* Li2ZnSi2 (space group I41/amd): r2SCAN net spin moment 0.0 μ_B/atom
* Ag2ZrCl6 (space group P-31m): HSE06 calculated lowest direct bandgap 3.71 eV